- (110) PdPtS<sub>2</sub> surface (Pmm2), 6.0 Å thick: DFT (PBEsol) workfunction 5.5 eV
- (001) rutile vanadium dioxide surface, 5.7 Å thick: r2SCAN meta-GGA workfunction 5.2 eV; vs lab value: VO2 (P21/c): work function 4.81 eV
- GaPt, film, in (110) orientation,, thickness ≈ 10 Å: r2SCAN+SOC workfunction 4.8 eV
- (110) Mo<sub>3</sub>Nb<sub>2</sub> surface (I4/mmm), 4.5 Å thick: rev-vdW-DF2 workfunction 4.5 eV
- MnNi<sub>2</sub>Si, film, in (110) orientation,, roughly 8 Å in thickness, outermost Mn sites occupied by Fe: vdW-DF-C09 workfunction 4.7 eV
- ZrVWC2 (R3m), (11-20) surface, 6.2 Å film: DFT (PBEsol) workfunction 3.6 eV
- (001) TaW<sub>6</sub> surface (C2/m), 7.0 Å thick: DFT (PBE) workfunction 3.5 eV
- elemental silver (Ag), (001) face, 12.4 Å thick: DFT (PBEsol) workfunction 4.4 eV; vs lab value: work function 4.64 eV (fcc, single crystal, (001) face)
- (110) Heusler AlRu<sub>2</sub>Ti surface, 6.4 Å thick: DFT (PBEsol) workfunction 4.7 eV
- PdTe2, (10-10) film, about 11 Å thick, with Se for the outermost Te: DFT (PBEsol) workfunction 5.3 eV
- (010) Pt2Mo-type Ni<sub>2</sub>V surface (Immm), 8.9 Å thick: DFT (PBEsol) workfunction 4.1 eV
- (100) BiLa<sub>4</sub>Sb surface (I4mm), 7.0 Å thick: DFT (PBE) workfunction 2.8 eV
- (0001) hexagonal tungsten disilicide surface, 4.4 Å thick: MS2 workfunction 4.5 eV; vs lab value: WSi2 (I4/mmm): work function 4.62 eV
- Ru2GeSi (P21), (100) surface, 4.8 Å film: DFT (PBE) workfunction 4.6 eV
- copper (Cu), (111) face, 6.2 Å thick: DFT (PBEsol) workfunction 4.9 eV; vs lab value: work function 4.9 eV (single crystal, (111) face, photoemission)
- AgCu2Al3 (C2), (100) surface, 4.5 Å film: r2SCAN meta-GGA workfunction 4.5 eV
- (100) AgIn surface (C2/m), 14.3 Å thick: DFT (PBEsol) (remark: doubtful: the cells may differ in a second way, such as a distortion that only some of them made, so their differences needn't come from the stated change) workfunction 4.2 eV
- (10-10) C<sub>3</sub>Ta<sub>2</sub>Zr surface (P-3m1), 5.5 Å thick: DFT (PBE) workfunction 4.6 eV
- WMo2ReS8 (Pm), sheet, 2 layers: DFT (PBEsol) workfunction 4.3 eV
- 1T-titanium diselenide, ultrathin sheet, 2-layer-thick film: DFT (PBE) workfunction 5.3 eV
- Mo2As2O (R-3m), (0001) surface, 6.3 Å film: DFT (PBE) workfunction 4.5 eV
- ordered Mg<sub>0.5</sub>Cd<sub>0.5</sub>, film, in (110) orientation,, thickness ≈ 8 Å: DFT (PBEsol) workfunction 3.9 eV
- TiMoSi2 (P21/m), (010) surface, 9.9 Å film: vdW-DF-cx workfunction 4.6 eV
- TiAl (Pmmm), (110) surface, 4.7 Å film: DFT (PBEsol) workfunction 4.2 eV
- (110) LiPd<sub>2</sub>Sn surface (Fm-3m), 9.0 Å thick: DFT (PBE) workfunction 4.3 eV
- Nb2CN (Imm2), (100) surface, 7.4 Å film: DFT (PBEsol) workfunction 4.0 eV
- (100) CMo<sub>2</sub>NTa<sub>2</sub> surface (I-4m2), 4.3 Å thick: DFT (PBE) workfunction 3.7 eV
- (11-20) CoCuSn<sub>2</sub> surface (P-3m1), 6.0 Å thick: r2SCAN meta-GGA workfunction 4.4 eV
- (010) HfN<sub>3</sub>TiZr surface (Imm2), 9.0 Å thick: DFT (PBE) workfunction 2.3 eV
- NiPS3, neutral P vacancy in a sheet, 30-atom cell: DFT (PBEsol) (remark: doubtful) workfunction 5.0 eV
- hcp Hf (P63/mmc), (10-10) surface, 11.0 Å film: r2SCAN meta-GGA workfunction 3.9 eV; vs lab value: Hf (P63/mmc): work function 3.53 eV (Richardson plot, bulk metal, thermionic emission)
- hcp Tc (P63/mmc), (10-10) surface, 4.7 Å film: DFT (PBE) workfunction 4.5 eV; vs lab value: Tc (P63/mmc): work function 4.58 eV (polycrystal)